crystal, symmetry, case, theory, "net atomic charge of I from Bader analysis, defect charge state +2 [e]", "net atomic charge of I from Bader analysis, defect charge state +1 [e]", "net atomic charge of I from Bader analysis, defect charge state 0 [e]"
Al4Sb3As, P-43m, "As-site I (IAs), an ordered alloy", r2SCAN+rVV10, -0.79, -0.79, -0.80